* tetragonal Ag1 In1 Ti2 (space group P4/mmm): PBEsol+DMFT largest long-lived d-shell local moment in the paramagnetic state 0.543 Bohr magnetons, largest instantaneous d-shell magnetic moment 1.735 Bohr magnetons, quasiparticle mass enhancement 1.562
* tetragonal B1 La2 Ni1 Zn1 (space group P4/mmm): PBEsol+DMFT largest long-lived d-shell local moment in the paramagnetic state 0.069 Bohr magnetons, largest instantaneous d-shell magnetic moment 1.068 Bohr magnetons, quasiparticle mass enhancement 1.062